First-principles data

1. (100) HfZrO$_{4}$ surface (#4), 10.2 Å thin film: r²SCAN E$_{vac}$ − E$_{CBM}$ 3.50 eV
2. (110) chalcopyrite CuAlSe$_{2}$ surface, 5.9 Å thin film: PBE+D3(BJ) E$_{vac}$ − E$_{CBM}$ 4.85 eV
3. Ga2SeS (P3m1), sheet, 2 layers: PBE+D3(BJ) (remark: doubtful) E$_{vac}$ − E$_{CBM}$ 4.27 eV
4. Hf$_{3}$SeS$_{5}$ (#157), free-standing 2D crystal, 2 ML: LDA E$_{vac}$ − E$_{CBM}$ 5.47 eV
5. (110) zincblende AlAs surface (#216), 4.1 Å thin film: r²SCAN E$_{vac}$ − E$_{CBM}$ 3.64 eV; vs observed: AlAs (zincblende, F-43m): electron affinity 3.5 eV (298 K)
6. (100) Ge$_{3}$Si$_{2}$C surface (#44), 3.6 Å thin film: PBEsol E$_{vac}$ − E$_{CBM}$ 4.39 eV
7. Li$_{2}$Te, slab cut parallel to the (111) plane, ≈11 Å thick, Li → In substitution at the outermost Li sites: HSE03 E$_{vac}$ − E$_{CBM}$ 2.65 eV
8. Mo$_{2}$S$_{3}$Se (#8), free-standing 2D crystal, 1-layer: LDA (remark: doubtful) E$_{vac}$ − E$_{CBM}$ 4.56 eV
9. (010) GaAl$_{2}$PAs$_{2}$ surface (#44), 12.0 Å thin film: HSE06@PBE E$_{vac}$ − E$_{CBM}$ 3.90 eV
10. BiSb$_{3}$S$_{3}$Te$_{3}$, free-standing 2D crystal: PBE (remark: doubtful) E$_{vac}$ − E$_{CBM}$ 4.21 eV
11. (010) PbZnO$_{2}$ surface (#11), 9.2 Å thin film: HSE06+D3(BJ) (remark: doubtful: the cells may differ in a second way, such as a distortion that only some of them made, so their differences needn't come from the stated change) E$_{vac}$ − E$_{CBM}$ 2.44 eV
12. (0001) beta-Sn$_{3}$N$_{4}$ surface, 5.2 Å thin film: LAK E$_{vac}$ − E$_{CBM}$ 5.70 eV
13. GaS (#166), free-standing 2D crystal, 4 ML: PBE+D3(BJ) E$_{vac}$ − E$_{CBM}$ 4.03 eV
14. (11-20) Mg$_{2}$Hg$_{2}$S$_{3}$Se surface (#160), 10.5 Å thin film: r²SCAN E$_{vac}$ − E$_{CBM}$ 4.36 eV
15. (11-20) In$_{2}$PSb surface (#160), 6.6 Å thin film: PBE E$_{vac}$ − E$_{CBM}$ 4.52 eV
16. (100) BaCuGaP$_{2}$ surface (#119), 4.0 Å thin film: PBE E$_{vac}$ − E$_{CBM}$ 3.37 eV
17. CdHgSe2 (P3m1), (11-20) surface, 4.4 Å film: LDA E$_{vac}$ − E$_{CBM}$ 4.32 eV
18. (001) B1 AlN surface, 4.0 Å thin film: PBEsol E$_{vac}$ − E$_{CBM}$ 1.98 eV; vs observed: AlN (wurtzite, P63mc): electron affinity 1.9 eV (298 K)
19. (010) HfSnO$_{4}$ surface (#11), 6.9 Å thin film: HSE06@PBE E$_{vac}$ − E$_{CBM}$ 3.63 eV
20. SnZnTe$_{2}$ (#160), free-standing 2D crystal, 2 ML: PBE+D3(BJ) (remark: doubtful) E$_{vac}$ − E$_{CBM}$ 5.33 eV
21. Sc2Se2Te (R-3m), sheet, 2 layers: HSE06 E$_{vac}$ − E$_{CBM}$ 4.42 eV
22. Pb3SnO4 (Pm), sheet, 2 layers: r²SCAN (remark: doubtful) E$_{vac}$ − E$_{CBM}$ 3.31 eV
23. (0001) alpha-quartz SiO$_{2}$ surface (#154), 5.5 Å thin film: HSE06@PBE E$_{vac}$ − E$_{CBM}$ 4.21 eV; vs observed: SiO2 (phase not stated): electron affinity 0.9 eV
24. BiSbSeTe$_{2}$ (#12), free-standing 2D crystal, 2 ML: rSCAN E$_{vac}$ − E$_{CBM}$ 4.44 eV
25. (110) chalcopyrite CdSiAs$_{2}$ surface, 6.3 Å thin film: LDA E$_{vac}$ − E$_{CBM}$ 4.83 eV; vs observed: CdSiAs2 (chalcopyrite, I-42d): electron affinity 3.85 eV
26. (10-10) MgZnO$_{2}$ surface (#166), 3.5 Å thin film: HSE06+D3(BJ) E$_{vac}$ − E$_{CBM}$ 3.47 eV
27. (11-20) K$_{2}$PtC$_{2}$ surface (#164), 5.1 Å thin film: HSE06@PBE E$_{vac}$ − E$_{CBM}$ 0.62 eV
28. (11-20) CdZnTe$_{2}$ surface (#156), 4.5 Å thin film: WC E$_{vac}$ − E$_{CBM}$ 3.04 eV
29. Hf3S4Se2, neutral S-on-Se antisite (site 1 of 2) in a sheet, 27-atom cell: PBE E$_{vac}$ − E$_{CBM}$ 5.03 eV
30. (110) ScInN$_{2}$ surface (#123), 9.2 Å thin film: r2SCAN+D3(BJ)-ATM E$_{vac}$ − E$_{CBM}$ 3.46 eV
31. Cu$_{2}$Te$_{4}$BrCl, free-standing 2D crystal: HSE06 E$_{vac}$ − E$_{CBM}$ 4.17 eV
32. (110) rocksalt SrS surface, 8.5 Å thin film: revPBE+D3(BJ) E$_{vac}$ − E$_{CBM}$ 1.70 eV